{"compound": "orthorhombic PtCaP₂O₇", "space_group": "Imma", "method": "r²SCAN", "conduction-band effective mass [m0]": 4.20}